Calculated properties

* CoIr3Be4 intermetallic (Im-3m), transition: Néel: r²SCAN energy of the disordered local moment (DLM) state above the ordered state 8 meV per spin, local magnetic moment ratio m_disordered/m_ordered 111 %, pressure change on spin disordering 1.2 GPa